First-principles data

Formula & Symmetry & System & Theory & Remark & Result \\
\hline
In-Ga-Zn oxide (amorphous, 1:3:6 metal atomic ratio) & - & O atom (bonded to 1 Ga and 2 Zn; 3.22 Å from the defect) at interstitial H (charge +1; as a hydroxyl; nearest metals Ga at 2.5 Å, Zn at 2.6 Å, In at 3.0 Å, Zn at 3.0 Å and Zn at 3.1 Å) & r2SCAN & such values missed their lab check; a learned potential made the glass & ¹⁷O C_Q -3.07 MHz; asymmetry parameter η of the electric field gradient tensor 0.85 \\
the third intermediate in the aqueous oxidation of the Cd-Te bond of Cd(OH)(H2O)2-TeH (a cluster model of CdTe) by H2O2 & - & 3 further explicit waters, etchant at 1 mol/L, multistep oxidation; at this point: with the bond whole and a new group other than water on the metal after the oxidant has split & B3LYP-D4/C-PCM & - & cadmium–tellurium separation along the bond to the leaving group 2.801 Å \\
hexagonal La2O3 & P-3m1 & N on O's site, net spin 0 μB at charge +7 and 1 μB at charge +6, in a metastable form at charge +7 & HSE06 & it has rearranged away from the named sites; a lower electronic state was found; one charge is never the lowest (negative U); an unsure charge correction; one charge would lose its carrier to a band; such values missed their lab check & reorganization energy in charge state +7, from the optimized geometry of charge state +6 1.36 eV; S (q = +7, from the q = +6 geometry) 38; effective harmonic phonon energy of the q = +7 potential energy curve in the +7/+6 configuration coordinate diagram 32 meV; reorganization energy in charge state +6, from the optimized geometry of charge state +7 1.63 eV; S (q = +6, from the q = +7 geometry) 43; effective harmonic phonon energy of the q = +6 potential energy curve in the +7/+6 configuration coordinate diagram 35 meV \\
HfO2 & Pca21 & La on Hf's site next to Ta on Hf's site, charge -3, spin 1/2, about C1 symmetry, nucleus: O with 4 Hf at 2.13 to 2.26 Å, 3.67 Å from the atom with the most spin & DD-PBE0 on HSE06 geometries & the electron may be partly the host's own & Fermi contact hyperfine coupling a_iso of ¹⁷O -4.74 MHz; ¹⁷O anisotropic hfi parameter (A∥ − a)/2 -1.39 MHz; quadrupolar coupling constant χ of oxygen-17 -1.66 MHz; Voronoi spin population of the atom 0.020 electrons \\
amorphous Si3N4 with 4.3 NH2 and 4.3 NH per nm² & - & etch step (*N)3Si(NH2) + HCl(g) → (*N)3SiCl + NH3(g) (HCl replacing NH2), at the Si that starts bonded to N at 1.72, N at 1.75, N at 1.77 and N at 1.77 Å, whose 1.72 Å bond breaks, 1.16 nm² cell & RPBE//r²SCAN+rVV10 & r2SCAN+rVV10 missed its lab check on barriers; a higher saddle may lie on the way; its edge-sharing tetrahedra may be unusually reactive; one patch of a glass that a learned potential made; one site of one small amorphous model; the saddle covers only a later part of the step; the surface is metastable, as it has a lower form & E_a (from the adsorbed state) 1.73 eV; transition state energy E_TS referenced to the free reactants 1.02 eV \\
gas-phase reaction Rh(iPr-amd)3 + NH3 → Rh(NH2)(iPr-amd)2 + HiPr-amd & - & iPr-amd: N,N'-diisopropylacetamidinato & transition-state theory on PBE0-D3(BJ) & not checked against measurements; the saddle lies below the separated products; the barrier from the reactants' complex may be much higher & decadic logarithm of the rate per molecule (s⁻¹) at T = 200 °C with 100 Pa of the co-reactant -2.4; decadic logarithm of the rate per molecule (s⁻¹) at T = 300 °C with 100 Pa of the co-reactant 0.1; decadic logarithm of the rate per molecule (s⁻¹) at T = 400 °C with 100 Pa of the co-reactant 1.3 \\
ZnInGaO4 & R3m & V on Zn's site, ordered model, charge +1, 2 unpaired electrons, no free-carrier scattering, 1e20 defects/cm³, averaged over directions & HSE06 (partly with r²SCAN force constants) + T-matrix and Boltzmann transport & the same calculation in r2SCAN missed its lab check on dopants that give free carriers; leaves out scattering by the defect's spin or reorientation; the real, disordered material conducts heat much less well & κ_L (300 K, defect mass perturbation only) 24.4 W/(m K) \\
nitrogen vacancy (V_N) in the vicinity of the Al₂SiO₅/GaN(0001) interface & - & 6.2 Å deep in GaN from interface 2, the N-polar (000-1) face of GaN in contact with Al₂SiO₅, 4-fold Ga coordinated & HSE06 & one site in one model; this method missed its lab check & isotropic hyperfine coupling constant A_iso of the 69Ga nucleus with the most spin density, charge state +2 77.3 MHz \\
pristine (111) facet of Pt & - & ordered monolayer of the carboxylic acid C7H6O2 (R-COOH → RCOO* + ½ H2, R = phenyl), 3.75 molecules per square nanometre, with 1 in the computational cell & optB88-vdW on rev-vdW-DF2 geometries & not checked against measurements; noisy by about 0.05 eV & bare-substrate work function 6.00 eV \\
NiCl₂* → NiCl* + Cl* on Si-terminated NiSi₂(111) with 8.7 Cl nm⁻² preadsorbed & - & lateral cell area: 1.15 nm² & harmonic transition-state theory on r²SCAN+rVV10//rev-vdW-DF2 & the same calculation in rev-vdW-DF2 missed its lab check on clean surfaces' barriers; the surface itself rearranges; the saddle has no imaginary mode on a rigid slab & log10(k_f/s⁻¹) at 200 °C 6.6; log10(k_f/s⁻¹) at 300 °C 7.8; log10(k_f/s⁻¹) at 400 °C 8.6 \\
Ru2Al3 & I4/mmm & Be migration by the vacancy mechanism, on Ru's site, paired with a vacancy of Ru & optB86b-vdW on r²SCAN geometries & the same calculation in r2SCAN missed its lab check & diffusion activation energy at constant vacancy concentration 2.55 eV \\
amorphous In-Ga oxide (In:Ga = 1:5) & - & O atom (bonded to 2 In and 1 Ga at 1.88 to 2.20 Å), defect-free, quenched sample 6 & r²SCAN with semicore states & such values missed their lab check; a learned potential made the glass & ¹⁷O C_Q 6.18 MHz \\
Cu substituting for Co at the coincidence interface of Si-terminated CoSi2(111) with N-terminated wurtzite AlN(000-1) & - & 1 solute per 1.10 nm², 9:13 surface unit cell match, twist angle 13.9°, AlN strain 0.7% and 0.7% & r2SCAN & this method missed its lab check; an idealized interface, with no sites tried inside the AlN; the conductor would break within itself first & Rice-Wang change in work of separation per solute atom, solute on the CoSi₂ fracture surface (negative if embrittling) 0.05 eV; solute-induced change in the work of separation per unit area, with the solute left on the CoSi₂ fracture surface 0.01 J/m² \\
EtSH adsorbed on hydroxylated monoclinic ZrO2(-111), with 2.3 terminal OH, 2.3 bridging OH and 2.3 H2O per nm² & - & coverage 0.75 × 10¹⁴ cm⁻², molecular state & RPBE-D3//r²SCAN+rVV10 & not checked against measurements & E_slab+ads − E_slab − E_ads,free -0.81 eV \\
NiSi(010) surface step SiFI₂(ad) → SiFI(ad) + I(ad) (Ni/Si-terminated, cell edges b < a < c) & - & - & RPBE//rev-vdW-DF2 & - & E_TS − E_IS, with the adsorbed reactant as initial state 0.08 eV \\
amorphous ternary oxide containing gallium and zinc in a mole ratio of 5 to 1 & - & O atom (bonded to 3 Ga at 1.81 to 1.98 Å), quenched sample no. 5, free of defects & r²SCAN with semicore states & such values missed their lab check; a learned potential made the glass & ¹⁷O C_Q 5.85 MHz \\
bilayer of a-ZrO₂ on top of a-Al₂O₃ & - & Zr atom (bonded to 6 O at 2.08 to 2.22 Å and 1 H at 2.15 Å; bonded to the added H; 4.8 Å into the amorphous ZrO2 from the interface) at interstitial H (charge -1; 4.0 Å into the amorphous ZrO2 from the interface) in a stack & r²SCAN ΔSCF on HSE06 geometries & atoms' shifts narrowly missed their lab check; one small model of the interface; includes a wider rearrangement of the stack & core-level shift (CLS) of Zr 3d from its mean binding energy inside the pristine (defect-free) amorphous ZrO₂ -0.21 eV \\
WZ Ga₀.₆₇Sc₀.₃₃N(0001) between Ti-terminated TiB₂(0001) plates with no voltage across them & - & 8 cation planes thick, ordered alloy with zigzag chains of the rarer cation, AlB2-type TiB2 strained to fit the film, single domain, at the interface that the polarization points toward & r²SCAN+rVV10 & not checked against measurements; the electrode is strained by up to 5.3%; an interface reacted; the film reconstructed here & N_contacts/A for Sc(film)–Ti(electrode) 10.6 per nm²; shortest Sc(film)–Ti(electrode) distance 2.98 Å; mean interfacial bond length between film Sc and electrode Ti 2.99 Å \\
Mo(C₆H₆)₂* dissociation into Mo(C₆H₆)* and C₆H₆* on Mo(111) & - & - & rev-vdW-DF2 & this method missed its lab check; the path may rise further; only an estimate, as no saddle converged & E_TS − E_IS, with the adsorbed reactant as initial state 1.56 eV; apparent activation energy relative to the gas-phase reactant 0.14 eV \\
polar Pca2_1 HfO₂(111) slab between the (0001) faces of two ruthenium electrodes shorted together & - & 6 cation planes thick, hcp Ru strained to fit the film, abrupt single-domain model, polarization counted from cubic fluorite, polarized from bottom to top, with one O vacancy just under cation plane 6 from the bottom (by its place in the cubic fluorite), on a site that is fourfold in the bulk, one per 45 Å², neutral cell & r²SCAN+rVV10 & not checked against measurements; the vacancy moved to another sort of site, and these values are for that one & d(vacancy–nearest Ru) after relaxation 1.79 Å; d(vacancy–nearest O) after relaxation 2.33 Å; d(vacancy–nearest Hf) after relaxation 2.10 Å \\
CaF2 & Fm-3m & Re on Ca's site, with the pure elements as reservoirs & HSE06 & a hybrid suits this metal reservoir poorly; not checked against measurements & defect formation enthalpy with the Fermi energy at midgap 9.06 eV; ground-state defect charge for E_F − E_V = E_g/2 1 e; ΔE_f(q = +4) with the Fermi energy at the VBM -4.61 eV; ΔE_f(q = +3) with the Fermi energy at the VBM -3.69 eV; ΔE_f(q = +2) with the Fermi energy at the VBM -0.36 eV; ΔE_f(q = +1) with the Fermi energy at the VBM 4.34 eV \\
ordered Hf₀.₅Zr₀.₅O₂ & Pc, no. 7 & Ti_Hf–N_O pair, atomically ordered alloy, global-minimum geometry for each charge state q & HSE06 & not checked against measurements & change in defect formation energy at -1.5% volumetric strain under hydrostatic deformation, charge state -1, Fermi level at the VBM -32 meV; change in defect formation energy at +1.5% volumetric strain under hydrostatic deformation, charge state -1, Fermi level at the VBM 15 meV; change in defect formation energy at -2% biaxial strain in the (001) plane for charge state -1, with the Fermi level at the VBM -137 meV; change in defect formation energy at +2% biaxial strain in the (001) plane for charge state -1, with the Fermi level at the VBM -1 meV; formation energy change ΔE_form at the VBM for defect charge -1 (uniaxial stress ∥ [100], -1% strain) -26 meV; formation energy change ΔE_form at the VBM for defect charge -1 (uniaxial stress ∥ [100], +1% strain) 10 meV \\
elementary step N₂O* → NO* + N* on CH₂CHCH₂-covered Rh(111) with 3.0 preadsorbed CH₂CHCH₂ per nm² & - & lateral cell area: 1.01 nm² & harmonic transition-state theory on RPBE//rev-vdW-DF2 & the reactant is unbound in this method, so this means little & log10(k_f/s⁻¹) at 200 °C 8.8; log10(k_f/s⁻¹) at 300 °C 9.4; log10(k_f/s⁻¹) at 400 °C 9.9 \\
the reaction CH3CH(CH3)OH* → CH3CH(CH3)O* + H* on Ru(0001) precovered with 2.9 tmm per nm² & - & 1.02 nm² cell, tmm: trimethylenemethane & harmonic transition-state theory on r²SCAN+rVV10//rev-vdW-DF2 & the same calculation in rev-vdW-DF2 missed its lab check on clean surfaces' barriers; may be too fast, as any rise to the separated fragments isn't counted & log10(k_f/s⁻¹) at 200 °C 4.2; log10(k_f/s⁻¹) at 300 °C 5.3; log10(k_f/s⁻¹) at 400 °C 6.2; log10 γ (reaction probability per gas-phase collision with the surface, no blocking by the layer, 300 °C) -7.1 \\
F-43m AlAs with [Be_Al] = 1.4×10²¹ cm⁻³ (6.25% of Al sites) & - & periodically doped with neutral impurities, r2SCAN cell parameters from before doping, excluding SOC & HSE06 on r²SCAN geometries & not checked against measurements & distance of E_F below the VB edge 0.239 eV; conduction band edge energy measured from the Fermi level 2.278 eV \\
the aqueous cleavage of the Ga-O bond of Ga(OH)2(H2O)-OGa(OH)2(H2O) (a cluster model of Ga2O3) by F⁻ & - & 3 further explicit waters, etchant at 1 mol/L, a path on which the metal first binds the new group & B3LYP-D4/C-PCM & this method missed its lab check; the metal has fewer neighbors than in many solids, so may react far more easily than its film; the metal may hold too few waters; ωB97M-V's barriers on metals are below measured ones; forms with a further bridge, which can be much lower, were left out & free-energy increase ΔG at 25 °C between the two states identified by ωB97M-V as setting the barrier 27.7 kJ/mol \\
4H-carborundum & - & point defect Ba_C, 4H polytype, hexagonal carbon site, q = +2, 2 unpaired spins, without phonon-carrier scattering, orientation-averaged & PBEsol (partly with r²SCAN force constants) + T-matrix and Boltzmann transport & the same calculation in r2SCAN missed its lab check on dopants that give free carriers; the defect's scattering is probably a little low; leaves out scattering by the defect's spin or reorientation; rough, as it's largely extrapolated to long waves; from a small supercell, whose images affect the defect strongly; sensitive to a small gap between the defect's levels & phonon heat conductivity for 1 × 10²¹ defects per cubic centimeter at 300 K 28.5 W/(m K) \\
zinc-blende GaSb & F-43m & Te on Sb's site, in its lowest form at each charge & r2SCAN & not checked against measurements & trace of the relaxation volume tensor for q = +1, E_F at the VBM 6.6 Å^3; relaxation volume (charge state +1, electron reservoir at the CBM) 29.2 Å^3; dE_f/dε_∥ ((001) biaxial strain, tension positive, charge state +1, E_F = E_VBM) -25 meV/%; slope of defect formation energy vs. tensile strain, uniaxial stress along [110], charge +1, Fermi level at the valence band edge -12 meV/% \\
reaction Al(EtCp)I2* → AlI2* + (EtCp)* on Al-terminated Ni2Al3(10-11) & - & - & rev-vdW-DF2 & this method puts whole depositions too far uphill; an adsorbate's ring lies on the surface, and has nearly left its metal & Δ_rE for separately adsorbed species -0.23 eV \\
β-gallia & - & S_O–N_O pair, defect charge +3, O site with CN = 3, host d(O–Ga) = 1.84–1.94 Å & r2SCAN & such values missed their lab check & oxygen 1s initial-state core-level shift (CLS) in binding energy with respect to the pristine crystal, for the one atom with the lower value among 2 inequivalent types 4.1 Å from the center of the defect 1.12 eV; initial-state O 1s core-level binding energy shift relative to the pristine crystal for an atom 4.1 Å from the defect center (higher value of 2 inequivalent site types at that distance) 1.49 eV \\
substitutional nitrogen (N_O) with additional hydrogen near the a-Al₂O₃/a-InGaZnO₄ heterointerface & - & a-InGaZnO₄ side of interface 2, d = 2.7 Å & TASK & one site in one model; a metastable level in HSE06; the glass itself may hold the carrier; the passivant doesn't stay bonded at the defect; a nearby site is lower; a lower state of another sort isn't counted; includes a wider rearrangement of the stack; an unsure charge correction; the same calculation in HSE06 missed its lab check & +5/+4 CTL referenced to the VBM of amorphous InGaZnO₄ 0.86 eV \\
amorphous ternary oxide containing gallium and zinc in a mole ratio of 1 to 2 & - & O atom (bonded to 4 Zn; 2.88 Å from the defect) at an O vacancy with one H 3.9 Å away (charge -1; as H on metal; the missing O was bonded to 4 Zn; the metals nearest to the vacant site are Zn at 1.6 Å, Zn at 1.8 Å, Zn at 1.9 Å, Zn at 2.1 Å and Zn at 2.9 Å) & r2SCAN & not checked against measurements; a learned potential made the glass; it may ionize in a larger cell; metals trap two of the electrons, and in HSE06 such forms are almost never as stable as charge +1; without the cell's charged background, about 0.2 eV higher per unit of positive charge; with the core hole its sign may differ & initial-state oxygen 1s core-electron binding energy minus its mean value in the film without defects 0.02 eV; O 1s binding energy shift in the initial-state approximation, relative to the same atom without the defect 0.16 eV \\